Y2Co2NiB6 (Cmmm, no. 65); r2SCAN; bulk modulus 206 GPa
ScAsTe (Pnma); r2SCAN+D4; bulk modulus 76 GPa
Zr4V4Ni3Ru (Pm, no. 6); r2SCAN; bulk modulus 160 GPa
Mg7NiO8 (P4/mmm, no. 123); r2SCAN; bulk modulus 171 GPa